First-principles data

According to r²SCAN+rVV10, LiTmIn2Cl6 in P21/c (remark: 4f levels left out) has a computed minimum vertical gap between the valence and conduction bands of 3.75 eV.

At the r²SCAN+rVV10 level, GaAlSeS in P3m1 shows a computed minimum vertical gap between the valence and conduction bands of 2.27 eV.